Compound, Symmetry, Case, Method, Remark, Result, experiment
Cd4Hg3S6Se, R3m, -, PET-MAD-S 1.6 (machine-learned potential), without LO-TO splitting, ω_max(Γ) 293 cm⁻¹, -
beryllium iron silicide (BeFeSi), "I4mm, #107", -, PBEsol, doubtful, static dielectric constant ε0 42.0, -
molybdenum sulfide (MoS₂), "P6̄m2, #187", -, r²SCAN+D3(BJ), -, lowest photon energy hν with α ≥ 10 μm⁻¹ 1.939 eV; power reflection coefficient at 589 nm 37.13 %; index of refraction n for 589 nm light 4.035; 589 nm extinction coefficient 0.566; index of refraction n for 193 nm light 1.733; 193 nm extinction coefficient 2.389, "MoS2 (hexagonal, P63/mmc): refractive index = 4.7 (at 589 nm, single value for anisotropic crystal)"
CdGe2ZnO4, Cmmm, -, r2SCAN, -, density of states N(E) averaged over approximately EF ± 0.2 eV 0.050 states/eV per atom, -
Cs₂SnF₂I₄, "I4/mmm, #139", -, PET-OMat-S (machine-learned potential), -, atomic volume 43.7 Å^3/atom, -
titanium thallium bromide (TiTlBr₆), "R3̄, #148", with the lattice vectors of TiInBr₆, MVS, -, density of states N(E) averaged over approximately EF ± 0.2 eV 0.353 states/eV per atom, -
hcp Ru, -, [112̄0] axis strained uniaxially by -0.75%, EAM (force field), -, ΔE vs. the undeformed cell 1.124 meV per atom; longitudinal stress in uniaxial tension (+) or compression (−) -3.506 GPa, -
BaYO₆I, "P312, #149", -, SevenNet-0 (machine-learned potential), -, frequency of the lowest Γ-point optical mode (negative values denote imaginary frequencies) 63.90 cm⁻¹, -